First-principles data

formula & space group & functional & result \\
\hline
KCr2Cl6 & P-31m & r2SCAN+U+rVV10 & field gradient Vzz (K) -1.29 ×10²¹ V/m²; field gradient's asymmetry (K) 0.39; quadrupole coupling size (K) 1.87 MHz; highest NQR line (K) 0.960 MHz; field gradient Vzz (Cr) 5.35 ×10²¹ V/m²; field gradient's asymmetry (Cr) 0.04 \\
tetragonal GaIr5Sc2Si2 & P4/mbm & r²SCAN & plasma frequency 4.06 eV; rms Fermi velocity 5.80 ×10⁵ m/s; resistivity times mean free path 19.3 ×10⁻¹⁶ Ω m²; lowest plasma frequency 1.88 eV; highest plasma frequency 6.52 eV; resistivity times mean free path along best axis 7.82 ×10⁻¹⁶ Ω m² \\
hexagonal SeTe2 & P63mc & r2SCAN+rVV10 shifted to the HSE06 gap & refractive index at long wavelengths 5.36; electronic permittivity 28.8; refractive index at 589 nm 6.61; birefringence at long wavelengths 0.390; birefringence at 589 nm 2.568; onset of direct absorption at 1 per μm 0.87 eV \\
trigonal AsNi2Se3 & P-3m1 & r2SCAN+rVV10 & plasma frequency 4.42 eV; rms Fermi velocity 5.02 ×10⁵ m/s; resistivity times mean free path 14.1 ×10⁻¹⁶ Ω m²; lowest plasma frequency 3.46 eV; highest plasma frequency 4.83 eV; resistivity times mean free path along best axis 12.1 ×10⁻¹⁶ Ω m² \\